Compound; Case; Functional; Remark; ⁶⁷Zn quadrupolar coupling constant C_Q [MHz]
amorphous In-Ga-Zn-O (In:Ga:Zn = 1:3:6); Zn atom (bonded to 4 O at 1.93 to 2.06 Å), defect-free, quenched sample 3; r²SCAN with semicore states; "such values missed their lab check; a learned potential made the glass"; 28.6